First-principles data

Crystal & Space group & System & Method & Remark & Result \\
\hline
Zr5Fe4Co & P4/mmm & - & EAM (force field) & - & volume 15.7 Å³ per atom \\
Mg4Zn3O7 & Imm2 & - & r2SCAN+D3(BJ)-ATM & - & computed widest gap in the density of states around EF 3.048 eV; computed E_LUMO − E_HOMO 3.048 eV \\
SrAg4Zn & P3m1 & calcium-on-strontium substitution (Ca(Sr)), site fraction 1/9 & PBEsol & - & substitution energy E_sub 0.09 eV \\
In2Al2PAs3 & Amm2 & neutral Al interstitial, 32-atom cell, from the pure elements & LDA & doubtful: it includes the strain energy of another functional's geometry & ΔEf 2.82 eV \\
α-Ta2C & P-3m1 & Ni substituting for Ta, 1 in 18 & HSE06 & - & substitution energy E_sub 3.08 eV \\
Ba2GeO2Te2 & P21/m & neutral Ge interstitial, 28-atom cell, from the pure elements & r2SCAN+rVV10 & - & ΔEf 2.86 eV \\
τ4-FeAl3Si2 & Pbcn & - & BLYP & doubtful: the average over energy may be far from the value at the Fermi level itself, and can even change the other way & DOS within ~0.4 eV of EF 0.257 states/eV per atom \\
ScNiNO & Pmmm & - & PBEsol+DMFT & - & maximum dynamically screened moment of a d shell in the paramagnetic state 1.839 Bohr magnetons; highest instantaneous on-site magnetic moment of the d electrons 1.892 Bohr magnetons \\
Sr3Ga3Al2 & P21/m & neutral Al vacancy, 32-atom cell, from the pure elements & PBEsol & - & ΔEf 1.48 eV \\
SrCa2Ga2 & P4/mbm & potassium-on-strontium substitution (K(Sr)), site fraction 1/6 & WC & doubtful & DOS within ~0.4 eV of EF 0.737 states/eV per atom \\
Y4PtAl3 & Pmm2 & Ga substituting for Pt, 1 in 4 & PBEsol & - & substitution energy E_sub 1.19 eV \\
Ga5PAs3Sb & R3m & Si substituting for As (site 1 of 3), 1 in 12 & MACE-MPA-0 (machine-learned potential) & - & substitution energy E_sub 0.85 eV \\
LiC2HO2 & P-1 & (010) surface, 4.7 Å thick & HSE12 & - & valence band maximum below the vacuum level 7.37 eV \\
TiTaV2O6 & R3 & neutral V-on-Ti antisite, 40-atom cell & PBEsol & - & DOS within ~0.4 eV of EF 0.476 states/eV per atom; spin polarisation near the Fermi level 33.40 %; total magnetization of the cell 15.2 Bohr magnetons; highest spin magnetic moment among all atomic sites 1.398 Bohr magnetons \\
ordered WS0.5Te1.5 & P-3m1 & chromium-on-tungsten substitution (Cr(W)) (next to 6 Te), site fraction 1/12 & r2SCAN+rVV10 & - & lattice parameter a 3.435 Å; c lattice constant 27.59 Å; mean dopant–neighbour distance over the 6 closest atoms 2.627 Å; atomic volume change ΔΩ/Ω0 -0.486 % \\
Ag2Sn3GeTe6 & P-1 & neutral oxygen interstitial (O(i)), 36-atom cell, μi = μi(pure element) & SevenNet-l3i5 (machine-learned potential) & - & ΔEf -1.12 eV \\
Rb2AgAsS4 & P-1 & chlorine-on-sulfur substitution (Cl(S)) (site 3 of 4), site fraction 1/16 & PBEsol & - & total magnetization of the cell 1 Bohr magnetons; highest spin magnetic moment among all atomic sites 0.154 Bohr magnetons \\
Zr4RhGa & I422 & (100) surface, 6.6 Å film & r2SCAN+D3(BJ)+SOC & doubtful: it includes the strain energy of another functional's geometry & surface energy 2.19 J m-2 \\
YSc4AlN6 & Pmmm & - & GW (G0W0 from HSE06) & - & computed widest gap in the density of states around EF 1.281 eV; computed E_LUMO − E_HOMO 1.281 eV \\
YNi4As2 & P42/mnm & (001) surface, 9.3 Å film & PBEsol & - & surface energy 1.79 J m-2 \\
Pt4NiCuAl9 & Cm & neutral platinum-site vacancy (V(Pt)) (site 1 of 4), cell size N_atoms = 45 & r2SCAN+rVV10+SOC & - & DOS within ~0.4 eV of EF 0.421 states/eV per atom \\
Ni2Ge3O8 & C2/m & (100) surface, 4.7 Å film & HSE06 & - & surface energy 0.56 J m-2 \\
BaCuBiTe3 & P21/m & - & PET-OMat-S+D3(BJ) (machine-learned potential) & - & volume 32.5 Å³ per atom \\
In2Te & Cmcm & (010) surface, 6.5 Å thick & HSE06 & - & DOS within ~0.2 eV of EF 0.294 states/eV per atom \\